First-principles data

| compound | functional | remark | ω_max(Γ) [1/cm] |
|---|---|---|---|
| cubic strontium zirconate | rigid-ion Morse (force field) | without LO-TO splitting | 872 |